{"formula": "amorphous InGaZnO4", "case": "Ga atom (bonded to 4 O; 3.95 Å from the defect) at an O vacancy holding one H (charge +1; as H on metal; the missing O was bonded to 2 In, 1 Ga and 1 Zn; nearest metals Ga at 2.0 Å, In at 2.3 Å, Zn at 2.3 Å, In at 2.4 Å and Zn at 3.3 Å)", "xc": "LAK on r2SCAN geometries", "remark": "such values missed their lab check; a learned potential made the glass", "nuclear quadrupole coupling constant C_Q of ⁷¹Ga [MHz]": -18.1}
{"formula": "gaseous Ir(allyl)⁻", "case": "doublet, anion of: (allyl)iridium", "xc": "ωB97X-D3(BJ)", "energy of zero-point vibrations [eV]": 1.890}